Calculated properties

1. NbN (Fm-3m): GGA-PBEsol N(E) within ~0.4 eV of EF 0.444 states/eV per atom, highest zone-center phonon frequency of the computed cell 468.3 1/cm